Calculated properties

At the LDA level, TlYBr4 (Cmmm, No. 65) (uniaxial [001] strain of +2.25%) shows a volume of 35.5 Å³ per atom. According to PET-OMat-S (machine-learned potential), TiCoLa2O6 (P4/mmm, No. 123) has a volume of 12.1 Å³ per atom.